Computed values

formula, case, method, remark, initial-state In 1s binding-energy shift (relative to its element's mean in the defect-free film) [eV], initial-state In 1s binding-energy shift (relative to the same atom without the defect) [eV]
non-crystalline InGaZnO₄ formed by cooling at 270 kelvin per picosecond, "In atom (with a share of the trapped electrons; neighbours O at 2.08, 2.11 and 2.21 Å; nearest metal Ga at 2.74 Å; 1.24 Å from the defect) at an O vacancy (charge 0; the missing O was bonded to 1 In, 2 Ga and 1 Zn; nearest metals In at 1.2 Å, Ga at 1.7 Å, Ga at 2.3 Å, Zn at 2.6 Å and In at 3.6 Å)", r2SCAN meta-GGA, not checked against measurements; a learned potential made the glass; with the core hole its sign may differ, 0.34, 0.53